Simulation summary

- η-AuSn4 (Ccce): PBEsol formation energy from the elements -0.1 eV/atom [observed: AuSn4 (η, Aea2): formation enthalpy -38.7 kJ/mol, or -0.0802 eV/atom (273 K)]
- Cs2GeF6 (P-3m1): r2SCAN+D3(BJ) (remark: doubtful: it includes the strain energy of another functional's geometry) formation energy from the elements -3.0 eV/atom